Calculated properties

WMo3S8 [Pmm2]
functional: PBE+D3(BJ)
cell volume per atom: 17 Å^3/atom